Computed values

Ge3TeSeS4, sheet by r2SCAN (remark: doubtful) => average electron effective mass 0.27 m₀
MgZrPdAg (space group F-43m), at the lattice parameters of MgZrPdZn by r2SCAN => computed band gap 0.0 eV